First-principles data

metal-insulator-metal stack of monoclinic (010) ZrO2 with (001) TiN electrodes and an additional oxygen dose of 5.5 × 10¹⁴ atoms/cm², Zr atom (bonded to 7 O at 2.12 to 2.38 Å; 3.3 Å into the monoclinic ZrO2(010) from the electrode's outer plane) in a stack
functional: LAK ΔSCF on r²SCAN geometries
remark: atoms' shifts narrowly missed their lab check; one small model of the interface; a final state screened by an electron from the metal, up to 1 eV under the poorly screened one; the oxide's binding energies are probably too high
difference of the Zr 3d binding energy from that of gaseous ZrF4 (the solid's counted from the Fermi level, and the gas's from the vacuum level): -8.80 eV

orthorhombic Hf0.5Zr0.5O2 sandwiched between W(001) electrodes, Zr atom (bonded to 5 O at 1.90 to 2.10 Å; 3.5 Å into the orthorhombic Hf0.5Zr0.5O2 from the electrode's outer plane that the polarization points away from) in a stack
functional: PBEsol ΔSCF on r²SCAN geometries
remark: atoms' shifts narrowly missed their lab check; one small model of the interface; a final state screened by an electron from the metal, up to 1 eV under the poorly screened one; the oxide's binding energies are probably too high
difference of the Zr 3d binding energy from that of gaseous ZrF4 (the solid's counted from the Fermi level, and the gas's from the vacuum level): -9.33 eV

orthorhombic Hf0.5Zr0.5O2 capacitor with TiN(111) electrodes and an excess of 5.6 oxygen atoms per nm², Zr atom (bonded to 6 O at 2.06 to 2.38 Å; 2.1 Å from the defect's centre; 2.8 Å into the orthorhombic Hf0.5Zr0.5O2 from the electrode's outer plane that the polarization points away from) at an O vacancy (3.8 Å into the orthorhombic Hf0.5Zr0.5O2 from the electrode's outer plane that the polarization points away from) in a stack
functional: LAK ΔSCF on r²SCAN geometries
remark: atoms' shifts narrowly missed their lab check; one small model of the interface; the oxide has a head-to-head domain wall; a final state screened by an electron from the metal, up to 1 eV under the poorly screened one; the oxide's binding energies are probably too high
difference of the Zr 3d binding energy from that of gaseous ZrF4 (the solid's counted from the Fermi level, and the gas's from the vacuum level): -9.31 eV

amorphous ZrO2 between Pt(111) electrodes, Zr atom (bonded to 6 O at 2.06 to 2.14 Å; 5.0 Å into the amorphous ZrO2 from the electrode's outer plane) in a stack
functional: LAK ΔSCF on r²SCAN geometries
remark: atoms' shifts narrowly missed their lab check; one small model of the interface; the oxide's binding energies are probably too high
difference of the Zr 3d binding energy from that of gaseous ZrF4 (the solid's counted from the Fermi level, and the gas's from the vacuum level): -9.83 eV

ZrO2/SiO2/(001) Si heterostructure, mean line of the regular Zr atoms inside the amorphous ZrO2 in a stack
functional: PBEsol ΔSCF on HSE06 geometries
remark: one small model of the interface
difference of the Zr 3d binding energy from that of gaseous ZrF4 (the solid's counted from the valence band maximum of Si, and the gas's from the vacuum level): -8.33 eV

interface model of monoclinic ZrO2(001) on a-SiO2, mean line of the regular Zr atoms inside the monoclinic ZrO2 in a stack
functional: HSE06 ΔSCF
remark: one small model of the interface
difference of the Zr 3d binding energy from that of gaseous ZrF4 (the solid's counted from the valence band maximum of monoclinic ZrO2, and the gas's from the vacuum level): -11.96 eV